Computed values

- ordered In₀.₅Al₀.₅N in P3m1, No. 156, at a (0001) biaxial strain of +1.6%, indices referred to the ordered structure's axes: DFT-PBEsol cell parameter a 3.360 Å, c-axis length 5.397 Å